First-principles data

Si$_{2}$CGe in P6$_{3}$mc, neutral germanium antisite on the carbon site, cell size N$_{atoms}$ = 32
functional: PBEsol
mean radial displacement of the defect's first coordination shell (positive outward): 0.287 Å
maximum displacement of a host atom from its unrelaxed position: 0.393 Å

Al$_{3}$CuPt(11$\bar{2}$0) slab in P3m1, film 6.4 angstroms in thickness
functional: PET-MAD-S 1.6 (machine-learned potential)
E$_{surf}$: 1.4 J/m²

WTeO$_{6}$(10$\bar{1}$0) slab in R$\bar{3}$, film 4.4 angstroms in thickness
functional: PBE
calculated band gap: 1.0 eV

covellite CuS in P63/mmc, (0001) surface, 5.4 Å film
functional: PBEsol
mean nearest-neighbour (NN) spacing: 2.180 Å
geometric slab thickness excluding atomic radii: 2.945 Å
shortest interatomic distance d$_{min}$: 2.180 Å